Computed values

crystal	system	method	remark	energy measured from the AbA BcA registry [meV per unit cell]	van der Waals gap (distance between facing atomic planes) [angstrom]	out-of-plane potential difference (top minus bottom, in vacuum) [mV]
parallel bilayer of MgCl2 on H-MoTe2 in AbA AbC stacking	stacking notation starts at the bottom, capitals mark anions, common in-plane lattice imposed on the layers	DFT (LDA)	not checked against measurements	41.65	3.894	79.3
parallel bilayer of HfS2 on H-MoTe2 in AbA AbC stacking	stacking notation starts at the bottom, capitals mark anions, common in-plane lattice imposed on the layers	DFT (LDA)	not checked against measurements; rough, as the gap is nearly or fully closed	87.21	3.659	-435.9